* oxygen vacancy in amorphous indium–zinc oxide (In:Zn atomic ratio 2:1), 168-atom supercell, sample 5, E_F at the CBM, referenced to ½O₂: DD-PBE0 (remark: a learned potential made the glass; not checked against measurements; corrected for the glass's own relaxation) sum of the lowest formation energy and the long-range migration barrier, charge +2 2.85 eV
* product adduct in the gas-phase ligand-exchange reaction of MoOF₄ with AlI₃ to give MoOF₃I and AlFI₂, in the singlet electronic state: ωB97M-V//ωB97X-D3(BJ) (ωB97X-V for some structures) (remark: not checked against measurements) enthalpy at 298 K with respect to the infinitely separated reactants -129.6 kJ/mol
* W(110) + (2×1)-O(3-fold hollow) at θ = 1/2, inhibitor layer of (dimethylamino)trimethylsilane (bound by SiMe3(NMe2) → SiC3H9* + C2H6N*), supercell area of 1.70 nm²: r²SCAN+rVV10 (remark: this method missed its lab check on layers' densities and losses; sensitive to the site) reaction energy per added molecule from 0 to 0.6 per nm² -1.96 eV, reaction energy per added molecule from 0.6 to 1.2 per nm² -1.70 eV, reaction energy per added molecule from 1.2 to 1.8 per nm² -0.65 eV
* thermal ALD of TiAl on Al-terminated γ-TiAl(110) from TiCpCl3, then AlH3(N(CH3)3), doses: 10 Pa for 2 s then 100 Pa for 10 s, with 5 s purges: a mean-field microkinetic model on r²SCAN+rVV10//rev-vdW-DF2 (worse than guessing on published processes) (remark: this model missed its lab check; the model has no sink for the precursor's carbon, so any that stays limits growth; the slab's lower magnetic state isn't used; no growth of TiAl; that may be false, as this functional puts deposition too far uphill; the co-reactant alone keeps depositing its own metal) net Al loading per cycle at T = 200 °C 0.85 atoms/nm², net Ti loading per cycle at T = 200 °C 0.00 atoms/nm²
* Ru₅Si₃ (space group Pbam, #55), crystal structure from r2SCAN, cell edges c, a, b in order of increasing length: HSE06 + Boltzmann transport with a constant mean free path (remark: the same calculation in r2SCAN missed its lab check; the mean Hall coefficient's sign depends on the scattering that is assumed; so anisotropic that a polycrystal's value can lie far from the mean) single-band carrier concentration at 295 K from the absolute value of the mean R_H 7.78 ×10²² cm⁻³, ratio of Hall mobility to mean free path (in nm) at 295 K 0.445 cm2/V·s
* clean Si(001)-2×1, reaction PH3(g) → PH2* + H* (dissociative adsorption; PH2 goes to the Si atom and H to the Ge atom) at the two atoms of one dimer (bare Si and bare Ge), 2.36 nm² cell: r²SCAN+rVV10 (remark: this method missed its lab check on barriers) energy barrier measured from the adsorbed state 0.87 eV, TS energy vs. separated reactants -0.49 eV, activation energy for the back reaction 1.46 eV
* H-transfer step from adsorbed CH₃C(CH₂)(O)C(CH₂)CH₂ to the Ru(101̄1) surface, CH₃C(CH₂)(O)C(CH₂)CH₂* → CH₃C(CH₂)(O)C(CH)CH₂* + H*: rev-vdW-DF2 stretched C-H bond length in the TS geometry (bond breaking) 1.65 angstrom, TS imaginary mode frequency with a frozen slab (absolute value) 874 1/cm, q_Bader(ads) at the TS -1.13 e, ZPE difference between transition state and initial state -0.12 eV
* GaN(0001), with three F for every four top Ga atoms, etch step *GaF2 + *N + HF(g) + HF(g) → *GaF2-F + *N-H + HF(g) (HF splitting its H-F bond over GaF2 and N, with a second HF as the proton's relay), cell area 1.05 nm²: r²SCAN+rVV10 (remark: not checked against measurements; a barrierless path may exist; a higher saddle may lie on the way; other bonds change too; the polar slab has an unscreened field; the product isn't quite the equation's; the saddle covers only a later part of the step; the saddle covers only part of the step) reverse activation barrier relative to the adsorbed products 0.75 eV